Simulation summary

Task: estimate the r²SCAN result for O-deficient site (V_O) with 2 F added, close to the a-Al2O3/a-SiO2 interface (0.6 Å into the amorphous Al2O3 from interface 1) (remark: one site in one model; not checked against measurements).
Answer: dissociation energy into 2 separate interstitial F atoms 4.7 Å into amorphous SiO2 (positive if bound), Fermi level at midgap in amorphous Al2O3 5.29 eV and dissociation energy into 2 separate interstitial F atoms 4.7 Å into amorphous SiO2 (positive if bound), Fermi level at the conduction band minimum of amorphous Al2O3 0.92 eV